Simulation summary

Formula & Space group & Case & Functional & Remark & Defect formation energy [eV] \\
\hline
Sb4SeTe5 & P-1 & neutral Se-on-Te antisite (site 1 of 3), 30-atom cell, from the pure elements & GGA-PBEsol & - & -0.13 \\
W4SeTe7 & Pm & neutral vacancy on the W sublattice (VW) (site 1 of 4), relative to the pure elements, supercell of 24 atoms & MACE-MPA-0 (machine-learned potential) & doubtful: it includes the strain energy of another functional's geometry & 1.31 \\
nevskite (bismuth monoselenide) & - & neutral vacancy on the Se sublattice (VSe) (site 1 of 3), supercell size: 36 atoms, chemical potential limit: Se-rich & PBE+D3(BJ) & - & 1.91 \\
Ge6Si5C & P3m1 & neutral vacancy on the Ge sublattice (VGe) (site 2 of 6), relative to the pure elements, supercell of 36 atoms & PET-OMAD-S (machine-learned potential) & - & 1.98 \\
SnSi5C6 & P3m1 & neutral H interstitial, 36-atom cell, from the pure elements & GGA-PBE & - & 2.22 \\
Sr3SeTe2 & P-6m2 & neutral vacancy on the Sr sublattice (VSr) (next to 3 Se and 3 Te), relative to the pure elements, supercell of 24 atoms & r²SCAN & - & 6.37 \\
GeSn3 & P2/m & neutral Ge-on-Sn antisite defect (GeSn) (next to 2 Ge and 2 Sn), supercell size: 32 atoms, chemical potential limit: Sn-rich & LDA & - & 0.08 \\
defect chalcopyrite zinc indium selenide & - & neutral Se self-interstitial (Se_i), relative to the pure elements, supercell of 35 atoms & GGA-PBEsol & - & 1.60 \\
In3GaN4 & Pm & neutral In-on-Ga antisite defect (InGa) (site 2 of 2), relative to the pure elements, supercell of 32 atoms & PBE+D3(BJ) & doubtful: it includes the strain energy of another functional's geometry & 0.83 \\
Si2N2O (disilicon dinitride oxide) & Cmc21 & neutral vacancy on the Si sublattice (VSi), relative to the pure elements, supercell of 30 atoms & GGA-PBE & doubtful: it includes the strain energy of another functional's geometry & 12.45 \\
ScAl3O6 & P-3m1 & neutral Sc-on-Al antisite (5-fold site), 40-atom cell, from the pure elements & SCAN & doubtful: it includes the strain energy of another functional's geometry & 0.05 \\
MgHfB4 & Pmmm & neutral Mg-on-Hf antisite, 24-atom cell, from the pure elements & PET-OMAD-S (machine-learned potential) & - & 2.81 \\